Calculated properties

compound, space group, method, bulk modulus B0 [GPa]
TaFeAs, Pnma, r²SCAN, 158
magnesium antimonate, "C2/m, No. 12", r²SCAN, 112
MnZnCdTe3, "Imm2, No. 44", r2SCAN+rVV10, 45
Fe3Y, "R-3m, No. 166", r²SCAN, 109